First-principles data

| compound | space group | functional | result | measured |
|---|---|---|---|---|
| Cs4Th2(P2S6)3 | P-1 | r2SCAN+rVV10 | B/G 1.81; longitudinal acoustic velocity 3.09 km s⁻¹; transverse wave speed c$_{T}$ 1.74 km s⁻¹; average sound velocity 1.94 km s⁻¹; θ$_{D}$ 192 K; amorphous limit of the lattice thermal conductivity 0.41 W/(m·K) | - |
| Ag$_{2}$Zn$_{3}$Al$_{4}$ | P3m1 | r2SCAN meta-GGA | average QTAIM charge of Ag -0.33 e; average QTAIM charge of Zn -0.21 e; average QTAIM charge of Al 0.32 e | - |
| Ca3NiIn3Si2 | P-62m | r2SCAN meta-GGA | formation energy -0.5 eV atom⁻¹ | - |
| Mo$_{2}$Pd$_{3}$Pt | Pmm2 | r2SCAN meta-GGA | colour parameter L* 82; CIE a* 1; CIE 1976 b* coordinate -4; chroma in the CIE L*a*b* colour space 4 | - |
| Sr$_{2}$TiTaO$_{6}$ | P4/mmm | r2SCAN+U | V$_{zz}$ at the Sr nucleus 0.62 ×10²¹ V/m²; asymmetry parameter η of the Sr EFG tensor 0.00; Sr quadrupolar coupling magnitude 4.55 MHz; highest-frequency Sr NQR line 0.758 MHz; V$_{zz}$ at the Ti nucleus 0.35 ×10²¹ V/m²; asymmetry parameter η of the Ti EFG tensor 0.00 | - |
| LuScO$_{2}$ | R$\bar{3}$m | r2SCAN meta-GGA | optical absorption per unit volume of a small spherical particle in water between 400 and 700 nm 37 μm²/μm³; optical absorption per unit volume of a small spherical particle in water between 700 and 1350 nm 6.5 μm²/μm³ | - |
| K$_{2}$ReBr$_{4}$Cl$_{2}$ | C2/m | r2SCAN+rVV10 | average electron effective mass 2.60 m_0 | - |
| Cr$_{2}$SiO$_{4}$ | Fddd | r2SCAN+U | V$_{zz}$ at the Cr nucleus -2.52 ×10²¹ V/m²; asymmetry parameter η of the Cr EFG tensor 0.98; Cr quadrupolar coupling magnitude 9.15 MHz; highest-frequency Cr NQR line 5.26 MHz; V$_{zz}$ at the Si nucleus 1.81 ×10²¹ V/m²; asymmetry parameter η of the Si EFG tensor 0.37 | - |
| Sb$_{2}$S$_{3}$ | P2$_{1}$/m | HSE06 hybrid DFT | computed smallest direct gap 1.52 eV; computed band gap in the presence of spin-orbit coupling 1.40 eV; computed lowest direct energy gap with spin–orbit effects 1.40 eV | Sb2S3 (Pnma): smallest direct gap = 1.72 eV (single crystal, optical absorption), band gap = 1.78 eV (direct) |
| TaV$_{2}$W$_{3}$ | P4/mmm | r2SCAN meta-GGA | cell volume per atom 15 Å^3/atom | - |
| Hf$_{3}$TiSb$_{2}$P$_{2}$ | P3m1 | r2SCAN meta-GGA | real permittivity ε′ at 633 nm 4.6; Im(ε) at 633 nm 15 | - |
| InCr3Se3 | P63/m | r2SCAN meta-GGA | mean In Bader volume 27.9 Å³; mean Cr Bader volume 13.2 Å³; mean Se Bader volume 29.4 Å³ | - |